DFT results

HSE06 + spin-orbit coupling predicts that hole transport in Na2ZnS2 in Ibam has a S (600 K, doping 1e+18 cm⁻³) of 730 μV K⁻¹, a S (600 K, doping 1e+19 cm⁻³) of 531 μV K⁻¹, a S (600 K, doping 1e+20 cm⁻³) of 336 μV K⁻¹ and a S (600 K, doping 1e+21 cm⁻³) of 157 μV K⁻¹.
r2SCAN + spin-orbit coupling gives AuInTe2 in I-42m a σ/τ at zero doping and T = 900 K of 0.0025 ×10¹⁸ per Ω m s.